| Crystal | Symmetry | System | Theory | Remark | Result | experiment |
|---|---|---|---|---|---|---|
| YScZr6Cu4 | I4mm | - | r2SCAN+SOC | - | DOS near EF (about ±0.4 eV) 0.882 states/eV per atom | - |
| orthorhombic GaIr | Pnma, No. 62 | - | WC | - | DOS near EF (about ±0.4 eV) 0.625 states/eV per atom | - |
| monoclinic PtHf₃S₄Te₄ | P2/m, No. 10 | (100)-plane biaxial strain: +3% | r2SCAN+rVV10 | - | DOS near EF (about ±0.4 eV) 0.240 states/eV per atom | - |
| rhombohedral SnGe₃C₁₀ | R3m, No. 160 | - | PBEsol | - | DOS near EF (about ±0.4 eV) 0.090 states/eV per atom | - |
| trigonal Pt₃NbSe₆Te₂ | P3m1, No. 156 | - | rev-vdW-DF2 | - | DOS near EF (about ±0.4 eV) 0.463 states/eV per atom | - |
| monoclinic Ni₄TiZrHfAs₃P | Pm, No. 6 | +2% (001) biaxial strain, out-of-plane dimension fixed | PBEsol | doubtful: the average over energy may be far from the value at the Fermi level itself, and can even change the other way | DOS near EF (about ±0.4 eV) 0.429 states/eV per atom | - |
| NbPt3S4Se4 | P-6m2 | - | HSE06+D3(BJ) | - | DOS near EF (about ±0.4 eV) 0.430 states/eV per atom | - |
| hexagonal TaLiO₂ | P6̄m2, No. 187 | - | SCAN | - | DOS near EF (about ±0.4 eV) 0.454 states/eV per atom | - |
| orthorhombic PtCo₅MoTa | Amm2, No. 38 | - | r2SCAN | - | DOS near EF (about ±0.4 eV) 0.650 states/eV per atom; spin polarization near the Fermi level -14.06 %; maximum local spin moment 1.169 μ_B | - |
| cubic Zn₁₂W | Im3̄, No. 204 | - | mBEEF | - | DOS near EF (about ±0.4 eV) 0.281 states/eV per atom | - |
| monoclinic In₆N₂P₃Sb | Pm, No. 6 | - | LDA | - | DOS near EF (about ±0.4 eV) 0.113 states/eV per atom | - |
| tetragonal Pt₉Co₂Mn | P4/mmm, No. 123 | - | PBEsol+SOC | - | DOS near EF (about ±0.4 eV) 1.210 states/eV per atom; maximum local spin moment 3.691 μ_B; magnitude of the largest atomic orbital magnetic moment 0.063 μ_B | - |
| TaNbNi2Si2 | Pmn21 | - | r2SCAN+SOC | - | DOS near EF (about ±0.4 eV) 0.565 states/eV per atom | - |
| hexagonal VMo₃S₈ | P6̄m2, No. 187 | external pressure of 3 GPa | rev-vdW-DF2+SOC | - | DOS near EF (about ±0.4 eV) 0.195 states/eV per atom; maximum local spin moment 0.471 μ_B; magnitude of the largest atomic orbital magnetic moment 0.000 μ_B | - |
| orthorhombic CoZrSi | Pnma, No. 62 | (010)-plane biaxial strain: -1.2% | PBEsol | - | DOS near EF (about ±0.4 eV) 0.710 states/eV per atom; energy relative to the unstrained structure 4.161 meV/atom; mean in-plane stress σ∥ (positive = tensile) -3.897 GPa | - |
| monoclinic Pt₃WSe₈ | C2/m, No. 12 | - | PBEsol+SOC | - | DOS near EF (about ±0.4 eV) 0.389 states/eV per atom | - |
| In3AlP2Bi2 | P1 | - | PBEsol | - | DOS near EF (about ±0.4 eV) 0.115 states/eV per atom | - |
| trigonal Cu₂Ag₄Au₃Sb₃ | P3m1, No. 156 | - | r2SCAN | doubtful | DOS near EF (about ±0.4 eV) 0.295 states/eV per atom | - |
| tetragonal Fe₂Ca₃O₄Cl₂ | I4/mmm, No. 139 | - | PBEsol | - | DOS near EF (about ±0.4 eV) 0.348 states/eV per atom; spin polarization near the Fermi level -57.97 %; maximum local spin moment 2.734 μ_B | - |
| orthorhombic Ga₂Co₃Ge | Cmmm, No. 65 | AFM, alternating (100) planes | PBEsol | - | DOS near EF (about ±0.4 eV) 0.744 states/eV per atom; maximum local spin moment 0.000 μ_B; total energy with respect to the ferromagnetically initialised solution 21.35 meV per Co atom | - |
| orthorhombic In₃AlRh₂Cu₂Fe₄Hf₄ | Fmm2, No. 42 | (001)-plane biaxial strain: +1% | PBEsol | - | DOS near EF (about ±0.4 eV) 0.660 states/eV per atom; spin polarization near the Fermi level 4.40 %; energy relative to the unstrained structure 1.761 meV/atom; mean in-plane stress σ∥ (positive = tensile) 1.123 GPa | - |
| orthorhombic Cd₅FeZr₆ | Immm, No. 71 | external pressure of 4 GPa | HSE06 | - | DOS near EF (about ±0.4 eV) 0.389 states/eV per atom | - |
| rhombohedral PdPt₃Te₈ | R3̄m, No. 166 | - | LDA | - | DOS near EF (about ±0.4 eV) 0.393 states/eV per atom | - |
| orthorhombic Pt₆HfY | Cmmm, No. 65 | ordered P4/mmm structure | r2SCAN | - | DOS near EF (about ±0.4 eV) 0.461 states/eV per atom | - |
| Zr2WTi2C5 | R-3m | - | r2SCAN | - | DOS near EF (about ±0.4 eV) 0.228 states/eV per atom | - |
| hexagonal MoNi₂ | P6₃/mmc, No. 194 | - | SCAN | doubtful: the average over energy may be far from the value at the Fermi level itself, and can even change the other way | DOS near EF (about ±0.4 eV) 1.308 states/eV per atom | - |
| ZrMo3Se2Te6 | P3m1 | - | vdW-DF2 | - | DOS near EF (about ±0.4 eV) 0.300 states/eV per atom | - |
| tetragonal Pd₂USi₂ | I4/mmm, No. 139 | - | optB88-vdW+SOC | - | DOS near EF (about ±0.4 eV) 1.381 states/eV per atom; maximum local spin moment 1.661 μ_B; magnitude of the largest atomic orbital magnetic moment 2.375 μ_B | ordered moment 2 μB (ThCr2Si2 type, for U) |
| monoclinic Al₈Pt₄IrCo | C2/m, No. 12 | (010)-plane biaxial strain: -1.6% | r2SCAN+rVV10 | - | DOS near EF (about ±0.4 eV) 0.167 states/eV per atom | - |
| orthorhombic Ga₃Cu₂NiZrSc₂ | Imm2, No. 44 | - | PBEsol | - | DOS near EF (about ±0.4 eV) 0.512 states/eV per atom; energy relative to the Amm2 ordering -0.360 meV/atom | - |
| cubic Sn₂V₁₂SiGe | Fm3̄, No. 202 | - | r2SCAN | - | DOS near EF (about ±0.4 eV) 1.150 states/eV per atom | - |
| monoclinic BiSb₃Te₆ | C2/c, No. 15 | - | GAM | - | DOS near EF (about ±0.4 eV) 0.607 states/eV per atom | - |